Calculated properties

substitutional Si on the Al site at the Σ3 (111)[1-10] symmetric tilt grain boundary of CsCl-type RhAl, solute concentration at the boundary of 1 atom/0.61 nm² by r2SCAN (remark: not checked against measurements) => solute segregation energy to the energetically preferred site from a substitutional site in bulk RhAl (negative if bound) -0.67 eV
amorphous In-Ga-Zn-O (In:Ga:Zn = 4:2:3), Zn atom (bonded to 5 O; 3.59 Å from the defect) at an O vacancy holding one H (charge +1; as H on metal; the missing O was bonded to 3 In; nearest metals In at 2.1 Å, In at 2.2 Å, In at 2.4 Å, In at 3.1 Å and In at 3.2 Å) by HSE06 on r²SCAN geometries (remark: such values missed their lab check; a learned potential made the glass) => QCC C_Q for Zn-67 8.4 MHz
F_O defect in amorphous InGaZnO4, on the oxygen site formerly bound to gallium at 1.86 Å, indium at 2.17 Å and zinc at 2.18 and 2.19 Å, Fermi energy at the conduction band edge, with respect to ½F2 and ½O2 by HISS (remark: a learned potential made the glass; not checked against measurements; one site in one model) => defect formation energy, q = +1 -0.55 eV, defect formation energy, q = -1 0.10 eV
aqueous reaction SiF3(OSiF3) + H2O → SiF3(OH) + SiF3(OH), undissociated solutes at 1 mol L⁻¹ in pure water, no explicit solvent molecules by ωB97M-V/C-PCM//B3LYP-D4 (remark: checked against only a few measurements) => Gibbs free energy of reaction at 25 °C -14.5 kJ mol⁻¹
CHCHCHCCH* dissociation into CHCHCCH* and CH* on the Al-terminated θ-CuAl2(001) surface by rev-vdW-DF2 (remark: this method missed its lab check) => activation energy from the adsorbed reactant 1.25 eV
gaseous Ru(iPrCp), name: (isopropylcyclopentadienyl)ruthenium by ωB97X-D3(BJ) => net atomic charge of ruthenium in the Hirshfeld scheme 0.23 e, Hirshfeld charge on the isopropylcyclopentadienyl ligand -0.23 e, Hirshfeld ρs(Ru) 0.87, Hirshfeld spin population on the isopropylcyclopentadienyl ligand 0.13
clean Rh(111), surface Rh atom (bonded to 9 Rh, and to O of the adsorbate; 0.1 Å above the adsorbate-free surface's top heavy atom; one of 3 alike) beside the adsorbed product of the step OH* → O* + H* (earlier: OH is adsorbed alone), 1.01 nm⁻² coverage by r²SCAN+rVV10 (remark: the product may have lower forms) => shortest Rh–Rh bond length 2.65 Å, maximum Rh–Rh bond length 2.73 Å, interatomic distance of the Rh-O bond (substrate to adsorbate) 1.98 Å
bilayer of PtSSe (S-Pt-Se from the bottom) on H-MoTe2 with its upper layer shifted 5/12 of the cell's long diagonal from AbA AcB stacking, sites lettered from the bottom, anions in capitals, strained to a common lattice, AbA BaC is at 1/3 by r²SCAN+rVV10 (remark: not checked against measurements) => total energy referenced to the AbA BaC-stacked structure 11.77 meV per unit cell, interlayer distance between facing atomic planes 3.285 Å, electrostatic potential difference (vacuum above minus vacuum below) 428.7 mV
Zn-Si co-doped wurtzite AlN with 8.33% Zn and 8.33% Si on the cation sites, relaxed lattice parameters and positions (zero stress), one Al40Zn4Si4N48 SQS, no configurational averaging by HSE06 (remark: the same calculation in r2SCAN+rVV10 missed its lab check) => electromechanical coupling coefficient k_t² 5.9 %
gaseous W(CO)2(NO)⁻, anion of: dicarbonyl(nitrosyl)tungsten by ωB97M-V//ωB97X-D3(BJ) (remark: a ground state's spin is unsure; spin-contaminated) => ground-state spin multiplicity (2S + 1) 1
polar o-HfO2 with 6.25% of the cations replaced by Si, (001)-oriented film, ε = -1% (biaxial), one Hf30Si2O64 special quasirandom structure, monodomain, x1 along the long cell axis, x3 along P referenced to fluorite by r²SCAN+rVV10 (remark: not checked against measurements) => elastic constant C44 89 GPa, elastic constant C55 67 GPa, elastic constant C66 115 GPa
the gas-phase dissociation MnCp2⁻ → MnCp⁻ + Cp by ωB97M-V//ωB97X-D3(BJ) (remark: not checked against measurements; the double hybrid and the other functionals disagree) => D(0 K) 2.61 eV
the gas-phase protolysis WOF4 + HCOOH → WO(HCOO)F3 + HF by collision-limit rate theory on ωB97M-V//ωB97X-D3(BJ) (remark: this method missed its lab check on rates; no saddle was found, and the real rate may be far lower) => log10 P_rxn per collision (upper limit, 100 °C, high-P limit) -3.2, log10 P_rxn per collision (upper limit, 200 °C, high-P limit) -2.7, log10 P_rxn per collision (upper limit, 300 °C, high-P limit) -2.4, log10 P_rxn per collision (upper limit, 400 °C, high-P limit) -2.1
antiparallel bilayer of CdI2-type CaCl2 on InSe in AbbA BaC stacking, atomic planes listed from the bottom, A/B/C for anions, layers strained to share one in-plane unit cell by rev-vdW-DF2 with spin-orbit coupling (remark: not checked against measurements) => valence band maximum with respect to the top-side vacuum level, at 0.19 of the Γ→K distance -6.054 eV, share of the VBM partial charge density in layer 1 from the bottom 96 %, share of the VBM partial charge density in layer 2 from the bottom 4 %, vacuum-aligned CBM at the Gamma point (top-side vacuum reference) -4.608 eV, share of the CBM partial charge density in layer 1 from the bottom 97 %, share of the CBM partial charge density in layer 2 from the bottom 3 %
Pbcn-phase Hf0.5Zr0.5O2 with Mg substituting 3.12% of the cations, compensated by O vacancies at 1.56% of O sites, relaxed lattice parameters and positions (zero stress), one Zr16Hf15MgO63 SQS, no configurational averaging by r2SCAN (remark: not checked against measurements) => total energy relative to the ferroelectric orthorhombic phase (Pca21) 62.0 meV per formula unit
Pca2₁ HfO2 with 3.12% Sc on cation sites and 1.56% F on anion sites, relaxed lattice parameters and positions (zero stress), one Hf31ScO63F SQS, no configurational averaging by r²SCAN+rVV10 => effective coordination of F atoms 2.9, mean bond length at F sites 2.204 Å
SiH3SiH* → SiH3* + SiH* on Si-terminated tetragonal WSi2(112) by r²SCAN+rVV10//rev-vdW-DF2 (remark: the same calculation in rev-vdW-DF2 missed its lab check) => activation energy from the adsorbed reactant 0.73 eV
periodic bulk crystal of PbF2 (Fm-3m), etch reaction PbF2(s) + Hhfac(g) → PbF(hfac)(g) + HF(g) by r²SCAN+rVV10 => net reaction energy per atom removed 2.06 eV
amorphous Si3N4 with 4.3 NH2 and 4.3 NH per nm², Mo(CO)6 adsorbed on a full inhibitor layer of benzenethiol (bound by PhSH + NH2* → C6H5S* + NH3; 3.4 per nm²), 1.16 nm² cell by transition-state theory on r²SCAN+rVV10 (remark: not checked against measurements; one patch of a glass that a learned potential made; the slab has a lower form; with estimated vibrations) => kB T² d ln k_des/dT for molecular desorption at 250 °C 0.36 eV, log10 of the prefactor of molecular desorption in s⁻¹ at 250 °C 16.4, log10 of the molecular desorption rate constant in s⁻¹ at 150 °C 12.1, log10 of the molecular desorption rate constant in s⁻¹ at 250 °C 13.0
titanium nitride (No. 225), isotropic in-plane tensile strain, (100) orientation, out-of-plane lattice spacing optimized by r2SCAN => M_biaxial (small-strain limit) 705 GPa
isolated slab with 6 metal-atom layers built from bulk ferroelectric Pca21 Hf0.5Zr0.5O2 in the (101) orientation, polarization along c, alternating Hf and Zr planes, 1 F⁻ adsorbed on the positive surface and as many O replaced by F on the negative surface per 37 Å² cell by r²SCAN+rVV10 (remark: not checked against measurements) => effective coordination number (ECoN) of cation layer 1 from the positive polar face 5.1, effective coordination number (ECoN) of cation layer 2 from the positive polar face 6.6, effective coordination number (ECoN) of cation layer 3 from the positive polar face 6.8, effective coordination number (ECoN) of cation layer 4 from the positive polar face 6.7, effective coordination number (ECoN) of cation layer 5 from the positive polar face 6.6, effective coordination number (ECoN) of cation layer 6 from the positive polar face 5.1
gas-phase reaction TaCl(OiPr)4 → TaCl(OiPr)3 + OiPr by a collision-limit estimate on PBE0-D3(BJ) (remark: not checked against measurements) => log10 of the upper limit to the high-pressure-limit rate constant (s⁻¹) at 200 °C -26.4, log10 of the upper limit to the high-pressure-limit rate constant (s⁻¹) at 300 °C -18.2, log10 of the upper limit to the high-pressure-limit rate constant (s⁻¹) at 400 °C -12.5
fluorine–chromium neutral-atom pair in isolation, lowest state found, head-on (180° c.m. scattering), c.m. energies by scalar-relativistic PBE0 (remark: not checked against measurements) => turning-point distance for a collision energy of 1 eV 1.326 Å, turning-point distance for a collision energy of 3 eV 1.280 Å, turning-point distance for a collision energy of 10 eV 1.169 Å, turning-point distance for a collision energy of 30 eV 0.992 Å, turning-point distance for a collision energy of 100 eV 0.754 Å, turning-point distance for a collision energy of 300 eV 0.565 Å
formation of cyclo[CH(SiH2)CHCHCHCH]* and H* from cyclo[CH(SiH3)CHCHCHCH]* on the Sc/Si-terminated ScSi(010) slab (bulk axes c < a < b) by harmonic transition-state theory on rev-vdW-DF2 (remark: this method missed its lab check on barriers; the program warned about an electronic state) => log10(kf/s⁻¹) at 200 °C 10.5, log10(kf/s⁻¹) at 300 °C 11.1, log10(kf/s⁻¹) at 400 °C 11.5, 300 °C reverse rate constant per site at unit coverages, log10(k/s⁻¹) 9.3, log10 of the reaction probability per incident gas molecule at 300 °C 0.0